Simulation summary

r2SCAN+U run on Co₂MnO₂₄P₆V₃ (space group P1, no. 1) finished: VB effective density of states at 300 K = 5.4e+20 per cm³, ΔE to next VB (same spin) = 0.10 eV, absolute VBM↑–VBM↓ separation = 1.66 eV
r2SCAN+rVV10 run on C₃H₉Cl₂CuNO₂ (space group P2₁/c, no. 14) finished: VB effective density of states at 300 K = 3.2e+20 per cm³, ΔE to next VB (same spin) = 0.00 eV, absolute VBM↑–VBM↓ separation = 0.19 eV
r2SCAN+U run on Ba₃Fe₂Ge₄O₁₄ (space group C2, no. 5) finished: VB effective density of states at 300 K = 1.9e+20 per cm³, ΔE to next VB (same spin) = 0.58 eV, absolute VBM↑–VBM↓ separation = 0.32 eV
r2SCAN+rVV10 run on LaRbS₄V (space group P-1, no. 2) finished: VB effective density of states at 300 K = 2.3e+20 per cm³, ΔE to next VB (same spin) = 0.00 eV, absolute VBM↑–VBM↓ separation = 1.59 eV
r2SCAN+U run on F₂FeH₃K₂O₈P₂ (space group P2₁, no. 4) finished: VB effective density of states at 300 K = 1.5e+20 per cm³, ΔE to next VB (same spin) = 0.01 eV, absolute VBM↑–VBM↓ separation = 0.13 eV
r²SCAN run on Ba₃CaCuO₁₇Si₆ (space group Ama2, no. 40) finished: VB effective density of states at 300 K = 6.9e+20 per cm³, ΔE to next VB (same spin) = 0.00 eV, absolute VBM↑–VBM↓ separation = 0.78 eV
r2SCAN+U run on BaCrF₄ (space group I4/mcm, no. 140) finished: VB effective density of states at 300 K = 1.7e+21 per cm³, ΔE to next VB (same spin) = 0.00 eV
r2SCAN+U run on pyroxene Ge₂MnNaO₆ finished: VB effective density of states at 300 K = 1.8e+20 per cm³, ΔE to next VB (same spin) = 0.37 eV, absolute VBM↑–VBM↓ separation = 1.27 eV
r2SCAN+U run on CLiO₄V (space group P2₁/c, no. 14) finished: VB effective density of states at 300 K = 1.5e+21 per cm³, ΔE to next VB (same spin) = 0.00 eV, absolute VBM↑–VBM↓ separation = 1.60 eV
r2SCAN+rVV10 run on C₄H₁₂N₂NiO₆S₂ (space group P2₁/c, no. 14) finished: VB effective density of states at 300 K = 1.9e+20 per cm³, ΔE to next VB (same spin) = 0.00 eV, absolute VBM↑–VBM↓ separation = 0.48 eV
r²SCAN run on GdO₆Sr₂Ta (space group C2/m, no. 12) finished: VB effective density of states at 300 K = 7.1e+19 per cm³, ΔE to next VB (same spin) = 0.00 eV, absolute VBM↑–VBM↓ separation = 0.26 eV
r²SCAN run on AgMnSe₂ (space group Pm, no. 6) finished: VB effective density of states at 300 K = 5.3e+18 per cm³, ΔE to next VB (same spin) = 1.09 eV, absolute VBM↑–VBM↓ separation = 0.12 eV
r2SCAN+U run on HoCrO4 (space group I4122) finished: VB effective density of states at 300 K = 5.5e+20 per cm³, ΔE to next VB (same spin) = 0.00 eV, absolute VBM↑–VBM↓ separation = 2.09 eV
r2SCAN+U run on Ba₃Cr₂O₈ (space group C2, no. 5) finished: VB effective density of states at 300 K = 3.2e+20 per cm³, ΔE to next VB (same spin) = 0.08 eV, absolute VBM↑–VBM↓ separation = 2.40 eV
r2SCAN+U run on CrEuF₆ (space group Fm-3m, no. 225) finished: VB effective density of states at 300 K = 3.5e+21 per cm³, ΔE to next VB (same spin) = 0.00 eV, absolute VBM↑–VBM↓ separation = 2.20 eV
r²SCAN run on Ba₂O₆Rb₃Rh (space group C2/m, no. 12) finished: VB effective density of states at 300 K = 4.6e+20 per cm³, ΔE to next VB (same spin) = 0.73 eV, absolute VBM↑–VBM↓ separation = 0.30 eV
r2SCAN+U+rVV10 run on F₆Hg₃Se₂V (space group C2/m, no. 12) finished: VB effective density of states at 300 K = 1.4e+21 per cm³, ΔE to next VB (same spin) = 1.42 eV, absolute VBM↑–VBM↓ separation = 1.50 eV
r2SCAN+U run on BaFeMo₂O₈ (space group C2/m, no. 12) finished: VB effective density of states at 300 K = 9e+20 per cm³, ΔE to next VB (same spin) = 2.37 eV, absolute VBM↑–VBM↓ separation = 1.51 eV
r2SCAN+U+rVV10 run on CFeO₇S (space group P-1, no. 2) finished: VB effective density of states at 300 K = 1.2e+21 per cm³, ΔE to next VB (same spin) = 0.00 eV
r2SCAN+U run on CaF₄Fe (space group C2/c, no. 15) finished: VB effective density of states at 300 K = 2.2e+21 per cm³, ΔE to next VB (same spin) = 0.00 eV, absolute VBM↑–VBM↓ separation = 1.83 eV
r²SCAN run on Cs2ScPu3O12 (space group R-3m) finished: VB effective density of states at 300 K = 6.3e+20 per cm³, ΔE to next VB (same spin) = 0.00 eV, absolute VBM↑–VBM↓ separation = 0.75 eV
r²SCAN run on CuF₆Ti (space group I4/mmm, no. 139) finished: VB effective density of states at 300 K = 3.1e+20 per cm³, ΔE to next VB (same spin) = 1.04 eV, absolute VBM↑–VBM↓ separation = 0.84 eV
r²SCAN run on MgO₁₂Pu₃Rb₄ (space group Im-3m, no. 229) finished: VB effective density of states at 300 K = 3.2e+19 per cm³, ΔE to next VB (same spin) = 0.28 eV, absolute VBM↑–VBM↓ separation = 1.38 eV
r2SCAN+U run on Cr2P5O16 (space group P2/c) finished: VB effective density of states at 300 K = 1.6e+20 per cm³, ΔE to next VB (same spin) = 0.00 eV, absolute VBM↑–VBM↓ separation = 0.99 eV
r2SCAN+rVV10 run on C₆H₁₀CuN₈O₆ (space group P-1, no. 2) finished: VB effective density of states at 300 K = 8.9e+20 per cm³, ΔE to next VB (same spin) = 1.40 eV, absolute VBM↑–VBM↓ separation = 1.25 eV
r2SCAN+U+rVV10 run on Cl₆LiMoRb (space group C2, no. 5) finished: VB effective density of states at 300 K = 1.3e+20 per cm³, ΔE to next VB (same spin) = 0.10 eV, absolute VBM↑–VBM↓ separation = 0.72 eV
r2SCAN+U run on Rb3Tl3CoF8 (space group R-3m) finished: VB effective density of states at 300 K = 9.3e+20 per cm³, ΔE to next VB (same spin) = 0.00 eV, absolute VBM↑–VBM↓ separation = 0.83 eV
r2SCAN+rVV10 run on NpRa₂S₆ (space group P4₂/nmc, no. 137) finished: VB effective density of states at 300 K = 1.1e+20 per cm³, ΔE to next VB (same spin) = 0.00 eV, absolute VBM↑–VBM↓ separation = 0.23 eV
r²SCAN run on O₄PaPu (space group I4₁/amd, no. 141) finished: VB effective density of states at 300 K = 1e+21 per cm³, ΔE to next VB (same spin) = 0.00 eV
r2SCAN+rVV10 run on Br₅CsPu (space group P-1, no. 2) finished: VB effective density of states at 300 K = 9.5e+19 per cm³, ΔE to next VB (same spin) = 0.00 eV, absolute VBM↑–VBM↓ separation = 0.25 eV
r2SCAN+U run on Fe₂O₁₈Se₆Sr₃ (space group R-3c, no. 167) finished: VB effective density of states at 300 K = 1.3e+21 per cm³, ΔE to next VB (same spin) = 0.00 eV, absolute VBM↑–VBM↓ separation = 0.01 eV
r2SCAN+rVV10 run on Br₈H₂RbU (space group P-1, no. 2) finished: VB effective density of states at 300 K = 2.3e+21 per cm³, ΔE to next VB (same spin) = 0.37 eV, absolute VBM↑–VBM↓ separation = 0.42 eV